When monoclinic NiPt4Co2Fe [P2/m, no. 10] is calculated with PBEsol, the shortest Ni–X distance (X in the first shell) is 2.627 Å and the maximum first-shell Ni–neighbour separation r_max is 2.671 Å.

When monoclinic Ni2FeTe4 [C2/m, no. 12] is calculated with PBEsol, the shortest Ni–X distance (X in the first shell) is 2.542 Å and the maximum first-shell Ni–neighbour separation r_max is 2.737 Å.

When monoclinic Ga2Ni4La3 [C2/m, no. 12] is calculated with r2SCAN, the shortest Ni–X distance (X in the first shell) is 2.428 Å and the maximum first-shell Ni–neighbour separation r_max is 3.204 Å.

When monoclinic Ni3Si4 [C2/m, no. 12] is calculated with r2SCAN, the shortest Ni–X distance (X in the first shell) is 2.275 Å and the maximum first-shell Ni–neighbour separation r_max is 2.485 Å.

We ran r2SCAN on monoclinic Sn4Pd2Ni [Cm, no. 8] and found that its shortest Ni–X distance (X in the first shell) is 2.653 Å and its maximum first-shell Ni–neighbour separation r_max is 2.858 Å.

When monoclinic Ni3Pt2Co2 [C2/m, no. 12] is calculated with PBEsol, the shortest Ni–X distance (X in the first shell) is 2.534 Å and the maximum first-shell Ni–neighbour separation r_max is 2.601 Å.

We ran r2SCAN on monoclinic Al5NiCoTi4 [Pm, no. 6] and found that its shortest Ni–X distance (X in the first shell) is 2.441 Å and its maximum first-shell Ni–neighbour separation r_max is 2.563 Å.

When monoclinic NiPdCoFe [P2/m, no. 10] is calculated with PBEsol, the shortest Ni–X distance (X in the first shell) is 2.535 Å and the maximum first-shell Ni–neighbour separation r_max is 2.611 Å.

We ran r2SCAN on monoclinic NiHf2Si2 [C2/m, no. 12] and found that its shortest Ni–X distance (X in the first shell) is 2.255 Å and its maximum first-shell Ni–neighbour separation r_max is 2.402 Å.